Crystal & Space group & System & Functional & Remark & Result & measured \\
\hline
CaZrO3 & R3c & (11-20) surface, 5.6 Å film & PBEsol & - & IP 5.69 eV & - \\
HfZr4Zn(110) slab & P4/mmm & 6.6 Å film & HSE06 & - & work function 3.95 eV & - \\
TiTaNb2N4 & P4mm & - & v2-sregTM & - & near-Fermi-level density of states (DOS, window half-width ≈ 0.4 eV) 0.434 states/eV per atom & - \\
Mo2Re2S7Se & Pm & - & r²SCAN+D3(BJ) & - & lattice constant a 5.546 Å; cell parameter along the b axis 3.154 Å; c-axis length 12.37 Å & - \\
SrPt2CuSi2 & - & slab model of the (10-10) surface, about 11 Å thick (on the ordered crystal's own axes), with Co for the outermost Pt & HSE06 & - & total magnetic moment per atom 0.21 Bohr magnetons per atom & - \\
Sc4InSnC2 & P-6m2 & - & vdW-DF3-opt2 & - & near-Fermi-level density of states (DOS, window half-width ≈ 0.2 eV) 0.451 states/eV per atom & - \\
BaIrRhSi2 & I-4m2 & (100) surface, 8.2 Å film & r²SCAN & - & average nearest-neighbor distance 2.533 Å; film thickness (nucleus to nucleus) 6.801 Å; minimum distance between any two atoms 2.268 Å & - \\
Mg2ScZn & P4mm & (110) surface, 8.9 Å film & PBEsol & doubtful & near-Fermi-level density of states (DOS, window half-width ≈ 0.2 eV) 0.818 states/eV per atom & - \\
Pb2Sn4S3Se3 & P-3m1 & - & r²SCAN & - & computed band gap 0.00 eV & - \\
Cu2HgGeSSe3(010) slab & Cm & 8.0 Å film & PBEsol & - & EA 4.45 eV & - \\
cation-ordered rock-salt Li3NbO4 & - & Al-for-Nb substitution (Al_{Nb}), 1 in 4 & SevenNet-l3i5 (machine-learned potential) & - & energy of substitution 4.01 eV & - \\
RbHg2InTe4(010) slab & I222 & 13.2 Å film & HSE06 & - & computed direct band gap 2.447 eV & - \\
Mg4In3Ga2(110) slab & C2/m & 8.0 Å film & vdW-DF-C09 & doubtful: the cells may differ in a second way, such as a distortion that only some of them made, so their differences needn't come from the stated change & near-Fermi-level density of states (DOS, window half-width ≈ 0.2 eV) 0.357 states/eV per atom & - \\
HgS(101) slab & P4_2/mnm & 14.4 Å film & r²SCAN & - & γ_surf 0.00 J/m² & - \\
HfZr2TiS2O6 & C2 & - & PBEsol & - & computed band gap 1.33 eV & - \\
HfTi4C2N3 & R3m & neutral vacant C site (Va_{C}) (next to 6 Ti), 40-atom cell & HSEsol & - & near-Fermi-level density of states (DOS, window half-width ≈ 0.4 eV) 0.265 states/eV per atom & - \\
Hf3Ta2Ga3 & P-31m & neutral vacant Ga site (Va_{Ga}), 48-atom cell & PBEsol & - & near-Fermi-level density of states (DOS, window half-width ≈ 0.4 eV) 0.596 states/eV per atom & - \\
Ba2SrMg & P4mm & - & HSE06 & - & near-Fermi-level density of states (DOS, window half-width ≈ 0.2 eV) 1.059 states/eV per atom; average Fermi velocity 3.090 10⁵ m/s & - \\
Na2MnBr2Cl2 & Pmm2 & - & MACE-MPA-0 (machine-learned potential) & - & VRH shear modulus G 9.58 GPa; E_VRH 24.35 GPa; maximum zone-centre phonon frequency ω_max of the modelled cell 217.2 cm-1; Poisson's ratio νH in the Hill approximation 0.271; speed of sound (longitudinal, polycrystalline) 3.277 km s⁻¹; polycrystalline transverse sound velocity 1.837 km s⁻¹ & - \\
InCrO3 & R-3 & (0001) surface, 9.4 Å film & PBEsol & doubtful: the gap is so narrow that the bands may be crossed or inverted & computed band gap 0.05 eV & - \\
clausthalite (PbSe) & - & - & HSE06 & - & computed widest band gap in the vicinity of the Fermi level 0.751 eV; computed energy separation between the highest filled and lowest empty states 0.751 eV & band gap 0.28 eV (cubic) \\
Ni2CuSb & - & slab model of the (110) surface, about 10 Å thick, with Zn for the outermost Cu & PBEsol & - & work function 4.60 eV & - \\
Sc4AgZn5 & P4/mmm & neutral H interstitial, 40-atom cell, from the pure elements & r²SCAN & - & energy of formation -0.17 eV & - \\
CdHgGeSe4 & I-4 & neutral vacant Hg site (Va_{Hg}), 35-atom cell & HSE06 & - & computed energy separation between the highest filled and lowest empty states 1.071 eV; total spin moment ms of the cell 2 μ_B; largest single-site spin moment (m_max) 0.301 μ_B & - \\
Ga4NP2Sb & P3m1 & neutral Ga vacancy (next to 3 P), 32-atom cell & MS-PBEl & - & near-Fermi-level density of states (DOS, window half-width ≈ 0.4 eV) 0.136 states/eV per atom & - \\
NbPd8(100) slab & I4/mmm & 12.4 Å film & PBEsol & - & γ_surf 2.14 J/m² & - \\
Ru2CuAl3 & P4/mmm & - & PBEsol & without LO-TO splitting & highest optical phonon frequency at Γ 377 cm-1 & - \\
CoNiAl3(010) slab & Imm2 & 5.5 Å film & MACE-MPA-0 (machine-learned potential) & - & γ_surf 1.67 J/m² & - \\
Fe2Co3Ni3B4 & Amm2 & - & PBEsol & - & volumetric mass density 8.256 g cm⁻³; average nearest-neighbor distance 2.087 Å; lattice constant a 7.022 Å; cell parameter along the b axis 4.179 Å; c-axis length 6.961 Å; mean interatomic distance between cobalt and its 15 nearest neighbouring atoms 2.442 Å & - \\
Ti3Fe4Ga(110) slab & P4/mmm & 8.2 Å film & r²SCAN & doubtful & total magnetic moment per atom 0.50 Bohr magnetons per atom & - \\
Ti2GaC & R-3m & (11-20) surface, 6.1 Å film & MS1 & - & work function 3.27 eV & - \\
Ag3AuS2 & C2/c & neutral O interstitial, 24-atom cell & HSE06 & - & computed widest band gap in the vicinity of the Fermi level 1.705 eV; computed energy separation between the highest filled and lowest empty states 1.705 eV & - \\